First-principles data

Crystal & Space group & Case & Theory & Remark & Result & measured \\
\hline
rhombohedral CuZn$_{2}$GaSe$_{4}$ & R3m, No. 160 & neutral vacant copper site, relative to the pure elements, supercell of 32 atoms & PET-OMAD-S (machine-learned potential) & - & formation energy 0.58 eV & - \\
kesterite CZGeS & - & rhodium on the copper site (site 1 of 2), 1 in every 10 substituted & HSE06 & - & substitution energy 1.35 eV & - \\
SrAlSiH & - & (11-20) film, thickness ≈ 8 Å, F substituted for the outermost H & PBEsol & - & electron affinity χ 3.30 eV & - \\
NiB & Cmcm & P substituting for B, 1 in 12 & HSEsol & - & density of states within about 0.4 eV of the Fermi energy 0.220 states/eV per atom & - \\
orthorhombic MgVO$_{3}$ & Cmcm, No. 63 & calcium on the magnesium site, 1 in every 6 substituted & r2SCAN+rVV10 & - & total spin moment m$_{s}$ of the cell 6 μB; maximum spin magnetic moment on a single atom 0.793 μB & - \\
trigonal Sr$_{2}$CN$_{2}$F$_{2}$ & P$\bar{3}$m1, No. 164 & (11$\bar{2}$0) surface, 8.0 Å thick film & r2SCAN & - & valence band maximum below the vacuum level 4.19 eV & - \\
monoclinic LiMnF$_{4}$ & P2$_{1}$/c, No. 14 & (010) surface, 7.0 Å thick film & HSE06 & - & calculated band gap 4.25 eV & - \\
monoclinic yttrium zirconate & C2/m, No. 12 & (010) surface, 9.4 Å thick film & r2SCAN & - & electron affinity χ 1.79 eV & - \\
tetragonal Sc$_{2}$Ti$_{2}$Sn$_{2}$N & I4/mmm, No. 139 & (001) surface, 14.7 Å thick film & r2SCAN+rVV10 & doubtful: it includes the strain energy of another functional's geometry & specific surface energy 0.89 J m-2 & - \\
palmierite-type Ba$_{3}$Nb$_{2}$O$_{8}$ & R$\bar{3}$m, No. 166 & germanium on the niobium site, 1 in every 4 substituted & PBEsol & - & substitution energy 5.61 eV & - \\
cubic Hf$_{2}$MoPd & Fm$\bar{3}$m, No. 225 & - & HSE06 & - & calculated band gap 0.00 eV & - \\
monoclinic Zr$_{3}$Ir$_{2}$NiZn$_{2}$Ga & Cm, No. 8 & scandium on the zirconium site (site 1 of 2), 1 in every 9 substituted & rVV10 & - & density of states within about 0.4 eV of the Fermi energy 0.654 states/eV per atom & - \\
rhombohedral Ga$_{7}$P$_{6}$As & R3, No. 146 & neutral vacant gallium site (site 2 of 3), relative to the pure elements, supercell of 28 atoms & PET-OMat-S (machine-learned potential) & - & formation energy 3.97 eV & - \\
monoclinic ZrPt$_{2}$Se$_{4}$Te$_{2}$ & Cm, No. 8 & sheet, 1-layer-thick film & HSE06+D3(BJ) & doubtful & electron affinity χ 4.57 eV & - \\
tetragonal RbO$_{4}$I & I4$_{1}$/a, No. 88 & (001) surface, 6.5 Å thick film & HSEsol & - & calculated band gap 4.88 eV & - \\
tetragonal NiCuTe & P4/nmm, No. 129 & (001) surface, 17.3 Å thick film & rVV10 & - & work function φ 4.42 eV & - \\
monoclinic tungsten diarsenide & C2/m, No. 12 & antimony on the arsenic site (8-fold site), 1 in every 24 substituted & PBEsol & - & substitution energy 0.68 eV & - \\
scrutinyite-type tin(IV) oxide & - & (110) surface, 11.0 Å thick film & HSE06 & - & valence band maximum below the vacuum level 8.31 eV & SnO2 (P42/mnm): ionisation energy = 7.9 eV \\
tetragonal CaLa$_{2}$Zn & P4mm, No. 99 & (110) surface, 7.7 Å thick film & r2SCAN & - & density of states within about 0.2 eV of the Fermi energy 1.090 states/eV per atom & - \\
Zr2N2O & I4/mmm & (100) surface, 10.0 Å film & HLE16 & - & electron affinity χ 3.78 eV & - \\
monoclinic Rh$_{2}$AsSb & P2$_{1}$/c, No. 14 & bismuth on the arsenic site, x_Bi = 12.5% & rev-vdW-DF2 & - & density of states within about 0.4 eV of the Fermi energy 0.529 states/eV per atom & - \\
tetragonal Sc$_{5}$Ag$_{4}$Al & P4/mmm, No. 123 & (110) surface, 7.2 Å thick film & HSE12 & - & density of states within about 0.2 eV of the Fermi energy 0.625 states/eV per atom & - \\
orthorhombic MoCoGe & Pnma, No. 62 & - & SevenNet-l3i5 (machine-learned potential) & - & cell volume per atom 13.5 A^3/atom & - \\
rhombohedral Ag$_{6}$InAl & R$\bar{3}$, No. 148 & (11$\bar{2}$0) surface, 11.5 Å thick film & optB86b-vdW & - & work function φ 4.33 eV & - \\
monoclinic Hf$_{5}$SSe$_{9}$ & Cm, No. 8 & sheet, layer count 2 & r2SCAN+D3(BJ) & - & electron affinity χ 4.99 eV & - \\
monoclinic MgCd$_{2}$ZnO$_{4}$ & Cm, No. 8 & neutral vacant cadmium site (site 4 of 4), relative to the pure elements, supercell of 32 atoms & r2SCAN & - & formation energy 5.42 eV & - \\
LaRu$_{2}$Sb$_{2}$ & - & (101) film, ~8 Å thick, indexed on the ordered crystal's axes & PBEsol & - & calculated band gap 0.00 eV & - \\
Mg6Y2Zr & P6/mmm & - & PET-OMat-S (machine-learned potential) & - & E$_{form}$ -0.01 eV/atom & - \\
orthorhombic Pd$_{6}$Cu$_{5}$Ge & Cmmm, No. 65 & - & r2SCAN & - & density of states within about 0.4 eV of the Fermi energy 0.267 states/eV per atom & - \\
tetragonal HfZrN$_{2}$O & I4mm, No. 107 & - & PBEsol & - & compression modulus 161 GPa & - \\
orthorhombic CaCu$_{2}$O$_{3}$ & Pmmn, No. 59 & palladium on the copper site, 1 in every 16 substituted & r2SCAN & doubtful: the k-mesh, or the interpolation on it, may be too coarse & a-axis lattice constant 4.089 angstrom; length of lattice vector b 10.10 angstrom; lattice parameter c 3.572 angstrom & - \\
orthorhombic Sc$_{3}$CuZn$_{2}$CdSi$_{2}$ & Amm2, No. 38 & - & r2SCAN-L & - & cell volume per atom 17.0 A^3/atom & - \\